Q: What does SCAN+rVV10 give for MgNa2SnTe4 in P2/m, no. 10 (remark: doubtful: it includes the strain energy of another functional's geometry)?
A: The formation energy is -0.67 eV per atom.

Q: What does r²SCAN give for Br2Cs3FHRb in Pm, no. 6?
A: The mean electronic relative permittivity is 2.534 and the long-wavelength refractive index (mean over directions) is 1.592.

Task: estimate the HSE06 result for strontium carbonate in C2/m, no. 12.
Answer: formation energy -2.34 eV per atom
In experiments on SrCO3 (strontianite, Pnma), the formation enthalpy is -291.9 kcal/mol (298 K).

Task: estimate the HSE06 result for Co3MgMn6O16 in P3m1, no. 156 (remark: not the ground state).
Answer: magnetic moment 1.04 μB per atom

Q: What does SevenNet-0 (machine-learned potential) give for Sr5MgS6 in C2/m?
A: The formation energy is -1.97 eV per atom.

Task: estimate the r²SCAN+D3(BJ) result for NbOClBr2 in C2.
Answer: volume 25.3 Å³ per atom

Q: What does r²SCAN give for Br6CaSn2 in R-3m, no. 166 (fixed CaPb2Br6 cell)?
A: The calculated band gap is 2.30 eV.

Q: What does r²SCAN give for Ir2Pt in Immm, no. 71?
A: The transverse speed of sound in a polycrystal is 2.777 km/s and the elastic Debye temperature is 377.0 K.